Q: What does r2SCAN give for regular O atom near the a-HfO₂/a-InGaZn₄O₇ interface (3.1 Å into the amorphous HfO2 from interface 2, total charge +1, reaction: O-H → H on another O, sought towards the channel's middle) (remark: one path at one site in one model; the products have a lower arrangement; only H's modes are counted, with one too many at the saddle; not checked against measurements)?
A: The ZPE(TS) − ZPE(initial state), H isotope is -0.080 eV, the zero-point energy correction to the forward activation energy, with deuterium is -0.057 eV, the ΔE_ZPE,rev (H) is -0.106 eV, the zero-point energy correction to the reverse barrier for deuterium is -0.075 eV, the zero-point energy correction to the reaction energy, with hydrogen is 0.026 eV and the ZPE correction to ΔE_rxn with D in place of H is 0.018 eV.